First-principles data

According to DFT-r2SCAN, HfTiAuCu (P4mm, No. 99) has a (ρλ)_ab of 11.17 10⁻¹⁶ Ω m² and an out-of-plane (c-axis) ρλ product of 20.19 10⁻¹⁶ Ω m².